PBE run on cubic perovskite strontium stannate finished: static relative permittivity = 90.5 [experiment: SrSnO3 (perovskite, Pnma): static permittivity 18 (ceramic, 293 K, at 1 MHz)]